- InZn$_{2}$AgTe$_{4}$ (space group I-42m, tetragonal): HSE06 double refraction at 248 nm calculated from HSE06 hybrid-functional bands 0.442, 248 nm refractive index calculated with the HSE06 hybrid functional 3.03